InGaS$_2$, nanosheet, on the lattice of InGaSe2 | DFT (PBE) | conduction-band effective mass: 0.21 m_0
GaAlPAs in R3m | DFT (PBEsol) | conduction-band effective mass: 0.12 m_0
Li2FeO3 in Cmc21, +2% biaxial strain in the (100) plane, other dimensions held | DFT (PBEsol) (remark: doubtful) | conduction-band effective mass: 4.18 m_0
HfSn$_3$O$_8$ in Cmmm | GLLB-SC | conduction-band effective mass: 0.33 m_0
dihydrogen monoxide in P4$_2$nm, +2.4% uniaxial strain along [001] | rev-vdW-DF2 | conduction-band effective mass: 0.45 m_0
HfZr2SnO8 in Amm2 | mBJ | conduction-band effective mass: 0.70 m_0
Sc2O2S in P63/mmc | DFT (PBEsol) | conduction-band effective mass: 0.78 m_0
BaCaZr$_2$O$_6$ in Amm2, on the lattice of BaSrZr2O6 | DFT (PBEsol) | conduction-band effective mass: 0.84 m_0
TaNbO$_5$ in Pmc2$_1$, +1.5% uniaxial strain along [010] | AM05 (remark: doubtful) | conduction-band effective mass: 1.05 m_0
PbSrF$_2$I$_2$ in R$\bar{3}$m | DFT (PBEsol) | conduction-band effective mass: 1.42 m_0
Sn$_3$Ge$_2$SiN$_8$ in Pm, -1.5% uniaxial strain along [100] | DFT (PBE) | conduction-band effective mass: 0.19 m_0
silicon(IV) oxide in Cc, +1.2% shear strain between [100] and [010] | DFT (PBEsol) | conduction-band effective mass: 0.56 m_0; vs observed: SiO2 (amorphous): electron mass = 0.5 m_e (film, tunnelling effective mass, thermally grown thin oxide, Fowler-Nordheim tunnelling)